r2SCAN meta-GGA gives Au2BaP4 [Fddd] an abs(CQ) for Au of 979 MHz and a maximum gold nuclear quadrupole resonance (NQR) frequency of 489 MHz.
r2SCAN meta-GGA gives KBeP3O9 [P212121] (at 300 K) a κph ∥ a of 1.6 W m⁻¹ K⁻¹, a κL along b of 1.7 W m⁻¹ K⁻¹ and a lattice thermal conductivity along the c axis of 1.1 W m⁻¹ K⁻¹.
r2SCAN meta-GGA gives the neutral Va_Ba defect in BaMgO8Si2Sr2 [P-3m1] (Ba-rich) (remark: ends as Sr on Ba's site beside a vacancy of Sr) an E_f of 9.9 eV.
r2SCAN meta-GGA gives Mn2Pd5Pt [Pbam] a principal component of the electric field gradient at the platinum site of -3.55 ×10²¹ V/m² and a ηQ(Pt) of 0.14.
r2SCAN+U predicts that Np3O12TeTl2 [P-1] has a magnetic moment per atom of 0.2 μ_B/atom.
r2SCAN+rVV10 with dielectric-dependent hybrid r2SCAN band edges predicts that the InGaP2(001) [zincblende (100)]/CuBr(100) interface, lattice match 2 (remark: not checked against measurements) has a valence band discontinuity ΔEv (positive if higher in InGaP2) of -0.07 eV.
r2SCAN meta-GGA gives the 197Au Mössbauer spectrum of PtAuZn4 [C2/m] an Au Mössbauer ΔEQ of 1.60 mm/s, a principal component of the electric field gradient at the gold site of 15.1 ×10²¹ V/m² and a ηQ(Au) of 0.10.
r2SCAN with HSE06 band edges predicts that N on O's site in BaLa2O4 [Fd-3m] has a ZPL energy for electron capture by the 0 charge state of 2.63 eV.
r2SCAN meta-GGA gives Y3Mg3CuAuZn [P-6] a principal component of the electric field gradient at the gold site of 18.9 ×10²¹ V/m² and a ηQ(Au) of 0.00.
r2SCAN meta-GGA predicts that Ir-193 Moessbauer spectrometry of CaIrZn11 [C2/m] has an Ir Mössbauer ΔEQ of -0.28 mm/s, a principal component of the electric field gradient at the iridium site of -1.73 ×10²¹ V/m² and a ηQ(Ir) of 0.50.
r2SCAN with spin–orbit coupling gives BCoLaRh2 [P4/mmm] an orbital moment per B atom (M ∥ a) of -0.002 μ_B.
r2SCAN+U gives manganese metagermanate [Pmma] a magnetic moment per atom of 0.0 μ_B/atom.
r2SCAN+rVV10 predicts that Hg2AsF6 [C2/m] has a principal component of the electric field gradient at the mercury site of -26.3 ×10²¹ V/m², a ηQ(Hg) of 0.12, an abs(CQ) for Hg of 246 MHz and a maximum mercury nuclear quadrupole resonance (NQR) frequency of 123 MHz.
r2SCAN with HSE06 band edges gives the Mg_Sc defect in B4Ba2O11Sc2 [C2/c] (site 4a at 0 0 0, in the growth that favours it most) (remark: further charges may be stable) a defect formation energy with EF halfway between the VBM and CBM of -0.24 eV.
r2SCAN meta-GGA gives the 197Au Mössbauer spectrum of CaAuIn4 [Cmcm] an Au Mössbauer ΔEQ of 0.38 mm/s, a principal component of the electric field gradient at the gold site of 3.52 ×10²¹ V/m² and a ηQ(Au) of 0.22.
r2SCAN meta-GGA gives Br8NaV3 [R-3m] a TMF of 129 K, a Weiss constant θ of 129 K, an energy span of the magnon dispersion of 37 meV, a magnon stiffness constant D of 80 meV Å² and a micromagnetic exchange constant of 0.81 pJ/m.
r2SCAN with HSE06 band edges gives the Fe_Mg defect in CdMgO2 [Cm] (site 2a at 0.26 0 0.76) (remark: further charges may be stable; Its formation energy is below zero at every Fermi level, so either the crystal takes up this defect in bulk, or a competing phase that would limit it isn't listed) a (2+/+) thermodynamic transition level above the valence band edge of 0.11 eV.
r2SCAN+rVV10 and r2SCAN predicts that CdSnAsP [I212121] has a hole-polaron mass m_pol of 0.27 mₑ.
HSE06 with spin–orbit coupling gives n-type conduction in Ca4N4Si [P21/c] a Seebeck coefficient α for a doping density of 1e+21/cm³ at 900 K of -45 μV K⁻¹.
r2SCAN meta-GGA predicts that Au3Ir3La8N [R-3m] has a principal component of the electric field gradient at the iridium site of 5.08 ×10²¹ V/m², a ηQ(Ir) of 0.35, an abs(CQ) for Ir of 100 MHz, a maximum iridium nuclear quadrupole resonance (NQR) frequency of 51.1 MHz, a principal component of the electric field gradient at the gold site of -7.27 ×10²¹ V/m² and a ηQ(Au) of 0.91.
r2SCAN with spin–orbit coupling predicts that barium monoferrite (BaFe2S4) has a Fe orbital magnetic moment (spin quantization axis along c) of 0.036 μ_B and an orbital moment per Fe atom (M ∥ a) of 0.033 μ_B.
r2SCAN+rVV10 with HSE06 band edges predicts that the Ge(110)/Ca3BiN(110) interface (remark: this method missed its lab check) has a valence band discontinuity ΔEv (positive if higher in Ge) of 0.07 eV.
r2SCAN+rVV10 with HSE06 band edges gives the CuCl(110)/SiGe(110) interface (remark: this method missed its lab check) a conduction band discontinuity ΔEc (positive if higher in CuCl) of -0.96 eV.
r2SCAN meta-GGA gives iron mononitride [F-43m] a 1D u_rms(Fe) at 0 K of 0.040 Å and a 1D u_rms(N) at 0 K of 0.054 Å.
r2SCAN+rVV10 shifted to the HSE06 gap predicts that C18H10BF2N3 [P-1] has an α_direct at λ = 589 nm of 8.5 per μm.
r2SCAN with spin–orbit coupling gives C2CrV [R-3m] a MAE per unit volume of 0.078 MJ/m³ and a magnetic anisotropy energy (MAE) of 0.017 meV per magnetic atom.
r2SCAN meta-GGA gives SrCaAl [Cmcm] an abs(CQ) for Ca of 1.54 MHz, a maximum calcium nuclear quadrupole resonance (NQR) frequency of 0.326 MHz, a principal component of the electric field gradient at the aluminum site of -1.12 ×10²¹ V/m², a ηQ(Al) of 0.23, an abs(CQ) for Al of 3.98 MHz and a maximum aluminum nuclear quadrupole resonance (NQR) frequency of 1.18 MHz.
r2SCAN with HSE06 band edges predicts that the Mn_Zn defect in AsPSiZn [Cc] (in the growth that favours it most) (remark: further charges may be stable) has a defect formation energy with EF halfway between the VBM and CBM of 0.26 eV.
r2SCAN with spin–orbit coupling gives Eu2(CN2)Cl2 [C2/m] a Eu orbital magnetic moment (spin quantization axis along [1 0 0.35]) of -0.012 μ_B and a μ_orb of Eu (spins ∥ b) of -0.010 μ_B.
r2SCAN with HSE06 band edges predicts that the Ge_Zr defect in GeO8Zr3 [I-42m] (site 4d at 0 0.5 0.25, in the growth that favours it most) (remark: further charges may be stable) has a defect formation energy with EF halfway between the VBM and CBM of 0.63 eV.
HSE06 hybrid DFT predicts that interstitial Se in Zr2SeS3 [C2/m] (remark: further charges may be stable) has a (0/2−) thermodynamic transition level above the valence band edge of 1.18 eV and a (0/2−) thermodynamic transition level below the conduction band edge of 0.16 eV.
r2SCAN meta-GGA gives Ir-193 Moessbauer spectrometry of FeIrNbRu [Pmmm] an Ir Mössbauer ΔEQ of 2.47 mm/s, a principal component of the electric field gradient at the iridium site of 15.8 ×10²¹ V/m² and a ηQ(Ir) of 0.33.